Calculations on IrF4 [P212121] with r2SCAN yield a magnetic moment per atom of 0.20 μB/atom. Calculations on La5Co2Sn [I4/mcm] with r2SCAN yield a magnetic moment per atom of 0.00 μB/atom. With r²SCAN+rVV10, we obtain for Pu(IO₃)₄ [#86] a magnetic moment per atom of 0.24 μB/atom. With r2SCAN, we obtain for BaLa₂Ir [#166] a magnetic moment per atom of 0.00 μB/atom. With r2SCAN, we obtain for LaCo₄ [#139] a magnetic moment per atom of 1.33 μB/atom. Calculations on NaAmBO₃ [#12] with r2SCAN yield a magnetic moment per atom of 1.17 μB/atom. Calculations on Li2Mn3SnO8 [Cmc21] with r²SCAN+U yield a magnetic moment per atom of 0.21 μB/atom. Calculations on Na₂Cd₂IrO₆ [#12] with r2SCAN yield a magnetic moment per atom of 0.00 μB/atom. Calculations on Ba₂ScBi₂ [#72] with r²SCAN+rVV10 yield a magnetic moment per atom of 0.00 μB/atom. With r²SCAN+U, we obtain for CeY2NpO8 [Pmmm] a magnetic moment per atom of 0.08 μB/atom. Calculations on Mn₆OF₁₁ [#38] with r²SCAN+U yield a magnetic moment per atom of 0.50 μB/atom. With r²SCAN+U, we obtain for Cu2CoF6 [C2/m] a magnetic moment per atom of 0.00 μB/atom. With r2SCAN, we obtain for Rb2IrCl2F4 [C2/m] a magnetic moment per atom of 0.00 μB/atom. Calculations on TaMnFeSn [#216] with r2SCAN yield a magnetic moment per atom of 0.00 μB/atom. Calculations on AmSI [#166] with r²SCAN+rVV10 yield a magnetic moment per atom of 2.00 μB/atom. With r2SCAN, we obtain for CaNbVIr₂ [#119] a magnetic moment per atom of 0.05 μB/atom. With r2SCAN, we obtain for Zr₂Ti₅Co₂Ni [#127] a magnetic moment per atom of 0.15 μB/atom. With r2SCAN, we obtain for Li3ScCd4 [P4/mmm] a magnetic moment per atom of 0.05 μB/atom. Calculations on NiC₂O₄ [#14] with r²SCAN+U yield a magnetic moment per atom of 0.00 μB/atom. Calculations on NpMgPd₆ [#123] with r2SCAN yield a magnetic moment per atom of 0.00 μB/atom. With r²SCAN+U+rVV10, we obtain for Rb₂CuVBr₆ [#164] a magnetic moment per atom of 0.20 μB/atom. Calculations on Ti3SCl7 [P3] with r²SCAN+U+rVV10 yield a magnetic moment per atom of 0.27 μB/atom. Calculations on Sr₃AcFe₂O₈ [#38] with r²SCAN+U yield a magnetic moment per atom of 0.00 μB/atom. With r2SCAN, we obtain for Fe₃NiPt₁₂ [#123] a magnetic moment per atom of 0.98 μB/atom.